Computed values

r2SCAN+rVV10 gives a fully strained (unrelaxed in-plane) epitaxial Ru layer on Au(111) (3 atomic layers) a work function of 4.81 eV, a shortest distance from the first layer to substrate Au of 2.81 Å, a Bader charge per atom of the first layer of 0.10 e, a magnitude of the top layer's Hirshfeld spin moment per atom of 0.00 μB and a top layer's d-band centre relative to the Fermi level of -1.42 eV.
rev-vdW-DF2 predicts that an adlayer of atomic Ti on Al-terminated Al3Ti(110) (1.4 nm² cell) (remark: lies above a mixture of thinner and denser layers in rev-vdW-DF2) has a work function (5.7 per nm²) of 3.89 eV, a mean Bader charge per adsorbate (5.7 per nm²) of 0.40 e, a work function (8.6 per nm²) of 4.00 eV and a mean Bader charge per adsorbate (8.6 per nm²) of 0.24 e.